We ran r2SCAN meta-GGA on Mg₅NiIn (#123) ((001)-plane biaxial strain: -0.75%) and found that its strain normal to the (001) plane is 1.042 %.

Measurements on GaN (wurtzite, P63mc) find a bulk modulus of 187 GPa (bulk material, high-pressure X-ray diffraction). We ran DFT (PBEsol) on zinc-blende GaN (F-43m) and found that its bulk modulus is 188 GPa.